{"compound": "LiSiAsTe", "space_group": "Pca21", "method": "r²SCAN", "ρ [g cm⁻³]": 3.92, "energy relative to competing phases [meV per atom]": 46, "E_coh per atom [eV/atom]": 3.33}